DFT results

compound & symmetry & system & theory & remark & result \\
\hline
CaZnGe & P-6m2 & - & PBEsol & - & elastic constant C33 63.32 GPa; elastic constant C44 31.71 GPa; Poisson's ratio (Hill average) 0.208; longitudinal speed of sound in a polycrystal 4.855 km/s; transverse speed of sound in a polycrystal 2.947 km/s; elastic Debye temperature 349.8 K \\
ordered HfS1.5Te0.5 & - & 2D sheet & r²SCAN & - & ionization energy 5.23 eV \\
ordered In0.75Al0.25P0.5As0.5 & P3m1 & neutral interstitial aluminum (Al_{i}), calculated in a cell of 32 atoms & WC & doubtful & net spin moment of the cell 0.462 μB; largest spin moment on one atom 0.050 μB \\
TaW2Mo4 (110) surface & I4mm & 8.9 Å thick film & PET-MAD-S 1.6 (machine-learned potential) & - & surface energy 3.11 J/m2 \\
HfSnO4 & P2/c & - & SevenNet-0 (machine-learned potential) & - & volume 12.4 Å³/atom \\
ScHfAu4 (010) surface & C2/m & 8.8 Å thick film & HSE06 & doubtful: it includes the strain energy of another functional's geometry & surface energy 1.91 J/m2 \\
Ga6AlAs5Sb2 & P1 & Se substituting for Sb (next to 3 Al and 1 Ga), 1 in 6 & r²SCAN & - & calculated gap between filled and empty levels 0.000 eV \\
Rh3CoRu4 & P2/m & - & r²SCAN & - & calculated band gap 0.00 eV \\
K2SbBr5 (001) surface & C2 & 15.7 Å thick film & HISS & - & ionization energy 6.36 eV \\
ordered MoVS3.5Se0.5 & P3m1 & neutral sulfur monovacancy (v_{S}) (site 6 of 7), calculated in a cell of 36 atoms & HSE06+D3(BJ) & - & density of states within about 0.4 eV of the Fermi level 0.045 states/eV per atom; spin polarisation near the Fermi level 19.02 %; net spin moment of the cell 6.032 μB; largest spin moment on one atom 1.103 μB \\
Mg4Zn3HgF8 & R-3m & - & r2SCAN+SOC & doubtful: it includes the strain energy of another functional's geometry & energy of formation -2.60 eV/atom \\
ordered Ba0.5Sr0.5Ge (010) surface & Pmc2_1 & 18.8 Å thick film & r²SCAN & - & work function 2.53 eV \\
ordered K2.5Li0.5Sb & R-3m & magnesium atom occupying a lithium lattice site (MgLi), 1 out of 4 & HSE12 & doubtful & net spin moment of the cell 1 μB \\
YAlGe & I4/mmm & zinc atom occupying an aluminum lattice site (ZnAl), 1 out of 10 & PBEsol & - & density of states within about 0.4 eV of the Fermi level 0.399 states/eV per atom \\
Sc2AuGa3 & P3m1 & - & r²SCAN & - & energy of formation -0.75 eV/atom \\
Cd4TeS2Se & Cm & - & LAK & doubtful & hole mass (harmonic mean over directions) 0.369 m_e \\
Sr2CaZn3Sn4 & P-4m2 & neutral tin monovacancy (VSn) (site 1 of 3), pure-element reservoirs, 30-atom supercell & AM05 & doubtful: it includes the strain energy of another functional's geometry & defect formation energy 1.21 eV \\
Zr5RuCo4 & P4/mmm & - & r2SCAN+rVV10 & doubtful: it includes the strain energy of another functional's geometry & energy of formation -0.41 eV/atom \\
Ca2PtAl3 & P63/mmc & neutral B interstitial, 36-atom cell, from the pure elements & HSE06 & doubtful: it includes the strain energy of another functional's geometry & defect formation energy 1.86 eV \\
Ni3P & Cmcm & (001) surface, 13.1 Å film & PET-OMat-S (machine-learned potential) & - & surface energy 1.94 J/m2 \\
FePd5Sb & P4/mmm & Co substituting for Fe, 1 in 4 & PBEsol & - & density of states within about 0.4 eV of the Fermi level 0.609 states/eV per atom; spin polarisation near the Fermi level 11.10 %; net spin moment of the cell 1.234 μB; largest spin moment on one atom 3.424 μB \\
RbNa2AsCl6 & R-3 & - & LDA & doubtful & hole mass (harmonic mean over directions) 5.601 m_e \\
In2Al2N3P & Pm & neutral Al vacancy (next to 3 N and 1 P), 32-atom cell & TASK & - & density of states within about 0.4 eV of the Fermi level 0.235 states/eV per atom \\
ordered Cu5Hg2Al0.5Ga0.5 & Cmmm & - & r2SCAN+D3(BJ)+SOC & - & density of states within about 0.4 eV of the Fermi level 0.236 states/eV per atom \\